DFT results

Crystal & Space group & Method & Bader partial charge averaged over Y sites [e] & Bader partial charge averaged over Ru sites [e] & Bader partial charge averaged over Al sites [e] \\
\hline
YRuAl & Pbcm & DFT-r2SCAN & 1.58 & -2.84 & 1.27 \\